formula; symmetry; theory; result
Sc2IrPd; Cmmm; PBEsol+DMFT; "highest long-lived on-site d-electron moment in the paramagnetic (PM) phase 0.013 μB; largest instantaneous d-shell magnetic moment 0.739 μB; effective mass enhancement 1.004"
BaPdPt₂O₆; Cmmm; PBEsol+DMFT; "highest long-lived on-site d-electron moment in the paramagnetic (PM) phase 0.000 μB; largest instantaneous d-shell magnetic moment 0.851 μB"
VZrSnSe₆; R3; PBEsol+DMFT; "highest long-lived on-site d-electron moment in the paramagnetic (PM) phase 0.693 μB; largest instantaneous d-shell magnetic moment 1.921 μB; effective mass enhancement 1.456"
MnCo₂Ge; Fm-3m; PBEsol+DMFT; "highest long-lived on-site d-electron moment in the paramagnetic (PM) phase 3.402 μB; largest instantaneous d-shell magnetic moment 3.583 μB"